compound	space group	system	theory	remark	result
FrLuS2	-	(11-20) film, about 8 Å thick (on the ordered crystal's own axes)	SG4	-	theoretical smallest direct gap 2.313 eV
BiRhBr6	C2, monoclinic	-	PET-OMat-S+D3(BJ) (machine-learned potential)	-	volume 30.7 Å³/atom
Y2Ni4ZnAs3	C222, orthorhombic	-	r²SCAN	-	density of states within about 0.4 eV of the Fermi level 0.536 states/eV per atom
LaAgO	P4/nmm, tetragonal	Mn_Ag, 1 in 8	r²SCAN	-	substitution energy 1.04 eV
Fe2Ir(110) slab	C2/m, monoclinic	5.3 Å film	LDA	-	density of states within about 0.2 eV of the Fermi level 1.403 states/eV per atom; spin polarisation near the Fermi level -27.37 %; largest spin moment on one atom 3.092 μB
Zr3MnAl3Si2(10-10) slab	P-62m, hexagonal	22.7 Å film	PBEsol	-	surface energy 1.81 J/m2
InSiS3	P-31m, trigonal	-	rev-vdW-DF2	-	bulk modulus 35 GPa
Fe2NiAl3	P4/mmm, tetragonal	Ga_Al (next to 6 Al, 4 Fe and 4 Ni), 1 in 12	MACE-MPA-0 (machine-learned potential)	-	substitution energy 0.54 eV
Ca2LaInSe4	P2/m, monoclinic	-	r²SCAN	-	bulk modulus 46 GPa
Y8PTe4Se3	R-3m, rhombohedral	v_Y⁰ (next to 3 Se and 3 Te), 32-atom cell, from the pure elements	optPBE-vdW	doubtful: it includes the strain energy of another functional's geometry	defect formation energy 0.75 eV
Co2FeAl	Fm-3m	Li substituting for Co, 1 in 16	r²SCAN	-	density of states within about 0.4 eV of the Fermi level 0.371 states/eV per atom; spin polarisation near the Fermi level -5.12 %; net spin moment of the cell 38.77 μB; largest spin moment on one atom 2.886 μB
WPt4(110) slab	I4/m, tetragonal	8.8 Å film	r²SCAN	-	theoretical band gap 0.00 eV
PbBi2O6	P-31m, trigonal	-	MACE-MPA-0 (machine-learned potential)	-	shear modulus (Hill average) 30.78 GPa; Young's modulus (Hill average) 79.99 GPa; elastic constant C11 159.4 GPa; elastic constant C12 86.83 GPa; elastic constant C13 40.40 GPa; elastic constant C33 56.67 GPa
Mg3Cd3S5Te	Cm	neutral S vacancy (site 5 of 5), 36-atom cell, from the pure elements	HSE06	doubtful: it includes the strain energy of another functional's geometry	defect formation energy 3.60 eV
Hf5Pt3	I4/mcm	-	r2SCAN+SOC	-	density of states within about 0.4 eV of the Fermi level 0.935 states/eV per atom
Hf5CuSb3	P63/mcm	neutral Hf-on-Cu antisite, 36-atom cell, from the pure elements	HSE06	doubtful: it includes the strain energy of another functional's geometry	defect formation energy 3.17 eV